Calculated properties

Within ωB97M-V//ωB97X-D3(BJ), the gas-phase reaction NbH3⁻ → NbH2⁻ + H (remark: not checked against measurements) is found to have an energy change on dissociation at 0 K of 3.16 eV.
the gas-phase dissociation MgH(OEt)⁻ → Mg(OEt) + H⁻ was studied in ωB97M-V//ωB97X-D3(BJ) (remark: not checked against measurements), where its energy change on dissociation at 0 K equals 2.42 eV.
Within ωB97M-V//ωB97X-D3(BJ), the gas-phase dissociation HNO3⁻ (much stretched) → NO3 + H⁻ (parent molecule: nitric acid) (remark: not checked against measurements) is found to have an energy change on dissociation at 0 K of 4.47 eV.
the dissociation of gas-phase MoCl3Br⁺ into MoCl2Br⁺ and Cl was studied in ωB97M-V//ωB97X-D3(BJ) (remark: not checked against measurements), where its energy change on dissociation at 0 K equals 3.45 eV.